According to r2SCAN meta-GGA, Cl at the Rh(111)/β-Si3N4(0001) coincidence interface (most energetically favourable site, 1 impurity atom per 1.56 nm², cell matching 25:3, misorientation 30°, strain on Si3N4 2%/2%) (remark: an idealized interface, with no sites tried inside the Si3N4) has a smallest Cl-Rh spacing around the Cl solute of 2.42 Å, a smallest Cl-N spacing around the Cl solute of 3.03 Å, a Cl solute charge from Bader analysis of -0.42 e and a site volume of the Cl solute from Voronoi tessellation of 15.5 Å³.

According to r2SCAN meta-GGA, strontium at the hafnium position complexed with nitrogen at the oxygen position in monoclinic hafnium oxide [P21/c] (charge +2, at a 3-fold site of O, C1 symmetry, local vibrational mode: the highest of 2, mainly a stretch of O-N) (remark: its lab check passed, but had no case like this) has a harmonic ¹⁴N → ¹⁵N isotope shift for the defect N atom of -22.6 1/cm and a ¹⁶O → ¹⁸O isotope shift of the harmonic frequency for an O atom 1.34 Å from the defect N atom of -19.4 1/cm.

According to r²SCAN-D4//ωB97X-D3(BJ), the gas-phase dissociative electron attachment e⁻ + GeH2(SiH3) → GeH2⁻ + SiH3 (remark: not checked against measurements) has a thermodynamic threshold energy at 0 K of 0.89 eV.

At the r²SCAN with a full core hole level, an O atom (neighbours Ga at 1.88 Å (which has 4 O), Ga at 1.91 Å (4 O), Ga at 1.96 Å (5 O)) in amorphous In-Ga-Zn oxide (In:Ga:Zn = 1:3:2) (defect-free, quenched sample 4, 1 eV broadening, energy scale calibrated to ZnO's measured peak) (remark: such values missed their lab check; a learned potential made the glass) shows an O K-edge absorption onset at a cross section of 0.25 Mb of 532.81 eV, an O K-edge XAS intensity-weighted average energy (IWAE, 528–548 eV) of 538.85 eV, a X-ray absorption peak energy Ep (O K edge, 1st of 3 peaks) of 534.3 eV, an energy of the 2nd of 3 peaks in the O K-edge XANES of 538.4 eV and an O K-edge XANES peak position (peak 3 of 3) of 544.6 eV.

According to ωB97X-D3(BJ), gaseous HOBr⁻ (doublet, in loosely held pieces, anion of: hypobromous acid) has a harmonic frequency 1 of 4 (lowest to highest) of 180 1/cm, a harmonic frequency 2 of 4 (lowest to highest) of 502 1/cm, a harmonic frequency 3 of 4 (lowest to highest) of 509 1/cm and a harmonic frequency 4 of 4 (lowest to highest) of 3256 1/cm.

At the PBE0-D3(BJ)//ωB97X-D3(BJ) level, the gas-phase dissociative ionization e⁻ + Ta(NEtMe)3 → Ta(NEtMe)2⁺ (rearranged) + NEtMe + 2 e⁻ (remark: not checked against measurements; a ground state's spin is unsure) shows a thermodynamic threshold energy at 0 K of 8.86 eV.

At the scalar-relativistic PBE0 level, a neutral Cr atom interacting with a neutral Te atom in vacuum (lowest-lying state found, central collision (b = 0), energy in the centre-of-mass frame) (remark: not checked against measurements) shows a distance of closest approach at 1000 eV of 0.614 Å and a distance of closest approach at 3000 eV of 0.4354 Å.

According to PBEsol on r²SCAN+rVV10 geometries, a shorted capacitor of polar (Pca21) ZrO2 (001) between C-ended TaC(111) electrodes (8 cation planes thick, rock-salt TaC strained to fit the film, abrupt single-domain model, polarization counted from cubic fluorite) (remark: the same calculation in HSE06 missed its lab check; an electrode reconstructed) has an electron barrier height for polarization directed away from the interface of 1.73 eV, an electron injection barrier at the electrode to which the polarization points of 1.76 eV, a hole Schottky barrier height with polarization pointing away from the interface of 2.16 eV and a hole barrier Φh at the interface with positive bound polarization charge of 2.14 eV.

According to LAK on r²SCAN geometries, an O atom (bonded to 1 In and 2 Ga; 3.22 Å from the defect) at interstitial H (charge +1; as a hydroxyl; nearest metals Zn at 2.4 Å, In at 2.5 Å, Zn at 2.6 Å, Ga at 3.3 Å and Ga at 3.7 Å) in low-density amorphous InGaZnO4 (4.75 g/cm³) (remark: such values missed their lab check; a learned potential made the glass) has a ¹⁷O C_Q of -4.61 MHz.

According to r²SCAN on PBEsol geometries, amorphous Ir80N20 (a-Ir80N20) (quenched from the melt) (remark: some light atoms bonded to each other; a learned potential made the glass) has a rough Ir-derived fraction of the atom-projected DOS at the Fermi level of 96 % and a rough N-derived fraction of the atom-projected DOS at the Fermi level of 4 %.

According to DFT (PBEsol), Ti-site co-substituted BaTiO3 perovskite (1 Sc + 1 Ta, 8-f.u. cell) (T = 0 K, single domain, strain fixed at the zero-stress geometry, most favorable configuration found, SG Cm, pseudocubic a ≤ b ≤ c) (remark: the same calculation in r2SCAN+rVV10 missed its lab check; the cell is polar, so this may be a frozen ferroelectric's response) has an orientationally averaged static dielectric constant of 56.9, a total (electronic + ionic) dielectric constant along a of 69.2, a static permittivity in the b direction of 69.2 and a static permittivity parallel to the c axis of 32.3.

According to r2SCAN meta-GGA, a Ga atom (bonded to 4 O; 3.87 Å from the defect) (the higher in shift of 2 such) at an O vacancy holding one H (charge -1; as H on metal; the missing O was bonded to 3 Ga; nearest metals Ga at 1.6 Å, Ga at 1.8 Å, Ga at 2.1 Å, Ga at 3.4 Å and Ga at 3.4 Å) in Ga-Zn-O in the amorphous phase (Ga:Zn at. ratio 5:1) (remark: not checked against measurements; a learned potential made the glass; metals trap two of the electrons, and in HSE06 such forms are almost never as stable as charge +1; without the cell's charged background, about 0.2 eV higher per unit of positive charge; with the core hole its sign may differ) has a Ga 1s binding energy shift without final-state effects, relative to the Ga average in the defect-free film of 0.30 eV and an initial-state ΔBE(Ga 1s) vs. the same atom without the defect of -0.01 eV.